Simulation summary

r2SCAN with HSE06 band edges run on β-NbBiO4, niobium on the bismuth site, on the 2i (0.22, 0.17, 0.13) site finished: unpaired electrons (charge +2) = 0.00, unpaired electrons (charge +1) = 1, unpaired electrons (charge 0) = 2, unpaired electrons (charge -1) = 1
r2SCAN+rVV10 with HSE06 band edges run on sulvanite-type VCu3Te4, iodine dopant on a tellurium site (remark: further charges may be stable) finished: unpaired electrons (charge +1) = 0.00, unpaired electrons (charge 0) = 1
r2SCAN with HSE06 band edges run on grossite (Al4CaO7), lanthanum dopant on a calcium site (remark: further charges may be stable) finished: unpaired electrons (charge +1) = 0.00, unpaired electrons (charge 0) = 1
r2SCAN with HSE06 band edges run on HfO2 [Pca21], interstitial Cu (remark: further charges may be stable) finished: unpaired electrons (charge +3) = 0.00, unpaired electrons (charge +2) = 1, unpaired electrons (charge +1) = 0.00, unpaired electrons (charge -1) = 0.00
r2SCAN with HSE06 band edges run on MoTmO4F [#12], hydrogen in an interstitial position finished: unpaired electrons (charge +1) = 0.00, unpaired electrons (charge 0) = 1, unpaired electrons (charge -1) = 0.00
r2SCAN with HSE06 band edges run on CuYSe2 [#10], yttrium on the copper site (remark: further charges may be stable) finished: unpaired electrons (charge +2) = 0.00, unpaired electrons (charge +1) = 1
r2SCAN+rVV10 with HSE06 band edges run on In3AgP2Te2 [#115], phosphorus on the tellurium site finished: unpaired electrons (charge 0) = 1, unpaired electrons (charge -1) = 0.00
r2SCAN+rVV10 with HSE06 band edges run on Cd4TeSe2S [I-42m], Eu on Cd's site finished: unpaired electrons (charge +1) = 6, unpaired electrons (charge 0) = 7
r2SCAN with HSE06 band edges run on CoPSe [Pbca], Co vacancy (remark: further charges may be stable) finished: unpaired electrons (charge +1) = 0.00, unpaired electrons (charge 0) = 1, unpaired electrons (charge -2) = 1
r2SCAN+rVV10 with HSE06 band edges run on Zn2HgTe3 [#9], tellurium interstitial finished: unpaired electrons (charge +2) = 0.00, unpaired electrons (charge +1) = 1, unpaired electrons (charge 0) = 0.00
r2SCAN with HSE06 band edges run on BaZrB2O6 [#148], lanthanum dopant on a barium site (remark: further charges may be stable) finished: unpaired electrons (charge +1) = 0.00, unpaired electrons (charge 0) = 1
r2SCAN with HSE06 band edges run on LaV2O9I [#57], vanadium on the lanthanum site (remark: further charges may be stable) finished: unpaired electrons (charge +3) = 1, unpaired electrons (charge +2) = 0.00, unpaired electrons (charge +1) = 1, unpaired electrons (charge 0) = 2
r2SCAN+rVV10 with HSE06 band edges run on InAgTe2 [#122], tellurium on the indium site finished: unpaired electrons (charge +1) = 0.00, unpaired electrons (charge 0) = 1, unpaired electrons (charge -1) = 0.00
r2SCAN+rVV10 with HSE06 band edges run on YGaS3 [Ama2], Ni on Ga's site finished: unpaired electrons (charge +1) = 2, unpaired electrons (charge 0) = 3, unpaired electrons (charge -1) = 2, unpaired electrons (charge -2) = 1
r2SCAN with HSE06 band edges run on TaSmNaKO5 [#129], magnesium dopant on a sodium site finished: unpaired electrons (charge +1) = 0.00, unpaired electrons (charge 0) = 1, unpaired electrons (charge -1) = 0.00
r2SCAN with HSE06 band edges run on BaTi2F10 [C2/c], Ta on Ti's site (remark: further charges may be stable; Its formation energy is below zero at every Fermi level, so either the crystal takes up this defect in bulk, or a competing phase that would limit it isn't listed) finished: unpaired electrons (charge +1) = 0.00, unpaired electrons (charge 0) = 1